DFT results

Q: What does PBEsol ΔSCF on r²SCAN+rVV10 geometries give for a surface Ir atom (bonded to 9 Ir, and to Cl and Mo of the adsorbate; 0.1 Å above the adsorbate-free surface's top heavy atom) beside the adsorbed product of the step MoCl4* → MoCl3* + Cl* (earlier: MoCl5 dissociates at its bond to Cl) on clean Ir(111) (coverage 0.98 per nm²) (remark: its lab check passed, but had no case like this; the product may have lower forms)?
A: The Ir 4f7/2 core-level binding energy (CLBE, Fermi-level reference, aligned to one measured peak) is 60.61 eV and the Ir 4f7/2 chemical shift referenced to the substrate's own Ir 4f7/2 line is -0.20 eV.